Simulation summary

fcc Au by rSCAN → average DOS within approximately ±0.2 eV of the Fermi level 0.258 states/eV per atom, ⟨v<sub>F</sub>⟩ 14.57 10⁵ m/s
Cu<sub>2</sub>La (10-11) surface (space group P6/mmm, #191), 13.2 Å thick by MS2 → average DOS within approximately ±0.2 eV of the Fermi level 0.740 states/eV per atom
fcc In (001) surface, 12.0 Å thick by PBE → average DOS within approximately ±0.2 eV of the Fermi level 0.543 states/eV per atom
Pt2CdSn (space group P-6m2), (11-20) surface, 8.3 Å film by r2SCAN (remark: doubtful) → average DOS within approximately ±0.2 eV of the Fermi level 0.342 states/eV per atom
ClOV (space group Pmmn, #59), freestanding sheet, 2-layer slab by rev-vdW-DF2 → average DOS within approximately ±0.2 eV of the Fermi level 0.783 states/eV per atom, degree of spin polarisation around E<sub>F</sub> 100 %, highest spin magnetic moment among all atomic sites 1.872 Bohr magnetons
Mo<sub>2</sub>NbW (010) surface (space group Cmmm, #65), 4.5 Å thick by PBEsol → average DOS within approximately ±0.2 eV of the Fermi level 0.935 states/eV per atom
AlB2-type B<sub>2</sub>Nb (space group P6/mmm, #191) by PBEsol → average DOS within approximately ±0.2 eV of the Fermi level 0.330 states/eV per atom, ⟨v<sub>F</sub>⟩ 8.351 10⁵ m/s
NbMoSe4 (space group Cm), sheet, 1 layer by PBE → average DOS within approximately ±0.2 eV of the Fermi level 0.677 states/eV per atom
MoGeSi (space group Cmmm), (010) surface, 16.2 Å film by PBE → average DOS within approximately ±0.2 eV of the Fermi level 0.325 states/eV per atom
NZr, (10-10) surface slab, thickness of about 8 Å, with substitution of the outermost Zr by Ta by PBEsol → average DOS within approximately ±0.2 eV of the Fermi level 0.330 states/eV per atom
rammelsbergite (As<sub>2</sub>Ni), (001) surface plane, 8.8 Å thick by PBEsol → average DOS within approximately ±0.2 eV of the Fermi level 0.490 states/eV per atom
Cu<sub>2</sub>NiSn (001) surface (space group Cmcm, #63), 6.5 Å thick by r2SCAN (remark: doubtful) → average DOS within approximately ±0.2 eV of the Fermi level 0.577 states/eV per atom